DFT results

Within r²SCAN+rVV10//rev-vdW-DF2, the reaction Al(CH3)3* + WCl5* → Al(CH3)3Cl* + WCl4* on W(110) (remark: the same calculation in rev-vdW-DF2 missed its lab check; only an estimate, as no saddle converged) is found to have an E_a relative to separately adsorbed reactants of 0.27 eV.
acac(ads) + H2O(ads) → Hacac(ads) + OH(ads) on Ru(10-11) (Hacac: acetylacetone (enol), acac: acetylacetonate) was studied in r²SCAN+rVV10//rev-vdW-DF2 (remark: the same calculation in rev-vdW-DF2 missed its lab check; the saddle is mainly another motion than the bond's breaking), where its E_a relative to separately adsorbed reactants equals 0.63 eV.
the reaction Al(CH3)3Cl* + TiCpCl2* → Ti(CH3)CpCl2* + Al(CH3)2Cl* on Al-terminated Al3Ti(110) was studied in rev-vdW-DF2 (remark: this method missed its lab check; only an estimate, as no saddle converged), where its E_a relative to separately adsorbed reactants equals 1.55 eV.
Within RPBE//rev-vdW-DF2, the elementary step *CH + *O → *C + *OH over Pt(111) is found to have an E_a relative to separately adsorbed reactants of 1.99 eV.
the reaction Rh(acac)(CO)2* + H* → Rh(CO)2* + Hacac* on Rh(111) precovered with 10.2 H per nm² (1.57 nm² cell, Hacac: acetylacetone (enol), acac: acetylacetonate) was studied in r²SCAN+rVV10//rev-vdW-DF2 (remark: the same calculation in rev-vdW-DF2 missed its lab check on clean surfaces' barriers; the barrier may be too low, as DFT didn't follow the whole path; DFT didn't follow the whole path; the slab's lower magnetic state isn't used), where its E_a relative to separately adsorbed reactants equals 1.74 eV.
HI* + O* → OH* + I* on RhAl (110), mixed Al–Rh terminated surface was studied in optB88-vdW//rev-vdW-DF2 (remark: the same calculation in rev-vdW-DF2 missed its lab check; the top lies below the separated reactants or products), where its E_a relative to separately adsorbed reactants equals -0.03 eV.
Within optB88-vdW//rev-vdW-DF2, the reaction IrCl3* + Si* → IrCl2* + SiCl* on Si-terminated IrSi(011) (axes b < a < c) (remark: the same calculation in rev-vdW-DF2 missed its lab check; a bond is so stretched that an adsorbate may be little more than its pieces; the surface itself rearranges; a lower path, on which other bonds change too, may exist; the path may not begin at the reactant's pose) is found to have an E_a relative to separately adsorbed reactants of 0.26 eV.
Within optB88-vdW//rev-vdW-DF2, CH3CH(CH3)NC(CH3)NC(CH2)CH2* + O* -> CH3CH(CH2)NC(CH3)NC(CH2)CH2* + OH* on Cu (111) (remark: the same calculation in rev-vdW-DF2 missed its lab check) is found to have an E_a relative to separately adsorbed reactants of 1.24 eV.
CH3CCHC(CH3)O* + O* -> CH3CCHC(CH2)O* + OH* on Mo (110) was studied in RPBE//rev-vdW-DF2, where its E_a relative to separately adsorbed reactants equals 1.61 eV.
the reaction CHCHCHCHCH* + O* → CHCHCHCHC* + OH* on Co(0001) was studied in RPBE//rev-vdW-DF2, where its E_a relative to separately adsorbed reactants equals 1.06 eV.
Within r²SCAN+rVV10//rev-vdW-DF2, H2* + F* → HF* + H* on IrAl (110), mixed Al–Ir terminated surface (remark: the same calculation in rev-vdW-DF2 missed its lab check; only an estimate, as no saddle converged; the top lies below the separated reactants or products) is found to have an E_a relative to separately adsorbed reactants of -0.25 eV.
Within RPBE//rev-vdW-DF2, the reaction H2O* + O* → 2 OH* on Si-terminated Mo3Si(110) (remark: a lower minimum lies just before the saddle; the top lies below the separated reactants or products) is found to have an E_a relative to separately adsorbed reactants of -0.12 eV.